The reaction Ga* + THF(g) → Ga(THF)* at a top Ga atom (originally bonded to 5 F) on GaF3(01-12) at its fivefold site (2.01 nm² cell) was studied in rev-vdW-DF2//r2SCAN+rVV10 (remark: not checked against measurements), where its reaction energy of the ligand uptake step equals -1.64 eV.